First-principles data

Zn3Hg3Se5Te (space group C2/m) by DFT (r2SCAN) → enthalpy of formation -0.24 eV atom⁻¹
K₃FeO₄ (space group #139) by DFT-PBEsol → enthalpy of formation -1.28 eV atom⁻¹